With r2SCAN meta-GGA, we obtain for a P-on-As substitution in Pb2AsI (R3m, No. 160) (1 in 7) an energy of substitution of 0.20 eV. Calculations on Ti substituting for Hf (15-fold site) in Hf5Ge3 (P63/mcm) (1 in 20) with r2SCAN meta-GGA yield an a-axis length of 7.945 Å, a unit cell dimension c of 5.529 Å, a mean distance between the dopant and its 15 nearest neighbours of 3.188 Å and a change in average atomic volume of -0.547 %. With HISS, we obtain for TaIrSi (Pnma, No. 62) an average DOS within approximately ±0.4 eV of the Fermi level of 0.150 states/eV per atom. With DFT (PBEsol), we obtain for the (110) surface of FeNiZn2 (P4/mmm) (7.4 Å film) a total magnetic moment per atom of 0.56 μ_B/atom. With HSE06 hybrid DFT, we obtain for a Ba2PtNi(11-20) slab (R3m, No. 160) (6.5 Å film) an average DOS within approximately ±0.2 eV of the Fermi level of 0.488 states/eV per atom, a DOS spin polarization near EF of 0.87 % and a largest single-site spin moment (m_max) of 0.952 μ_B. Calculations on a neutral Co-on-Fe antisite (next to 4 B, 1 Co, 7 Fe and 3 Mn) in MnFe6CoB4 (Cmm2) (36-atom cell, from the pure elements) with HSE06 hybrid DFT (remark: doubtful: it includes the strain energy of another functional's geometry) yield an E_f of -0.05 eV. Calculations on a Na-on-In substitution in hexagonal Ni3In (1 in 6) with DFT (PBEsol) (remark: doubtful) yield a total spin moment per cell of 4.514 μ_B. With DFT (PBEsol), we obtain for a Zn-on-Cu substitution (next to 4 Cu, 4 Mg and 4 Pd) in Mg2Pd3Cu3 (Pmmm, No. 47) (1 in 12) an average DOS within approximately ±0.4 eV of the Fermi level of 0.245 states/eV per atom. With MACE-MPA-0 (machine-learned potential), we obtain for ordered Sr0.8Ca0.2Te (I4/mmm, No. 139) a lowest optical phonon frequency at Γ (imaginary shown as negative) of 33.23 cm⁻¹. Calculations on a Sn-on-Bi substitution in PtPb3Bi (P4_2/mnm, No. 136) (1 in 8) with SCAN+rVV10 yield an average DOS within approximately ±0.4 eV of the Fermi level of 0.409 states/eV per atom. Calculations on a MnAl(101) slab (P4/mmm, No. 123) (10.7 Å film) with HSE06 hybrid DFT yield an average DOS within approximately ±0.2 eV of the Fermi level of 0.390 states/eV per atom, a DOS spin polarization near EF of -16.43 % and a largest single-site spin moment (m_max) of 3.888 μ_B. Calculations on Bi substituting for In in InNbO4 (P2/c) (1 in 4) with HSE06 hybrid DFT yield a calculated largest gap near EF of 3.724 eV and a calculated HOMO-LUMO energy gap ΔEHL of 3.724 eV.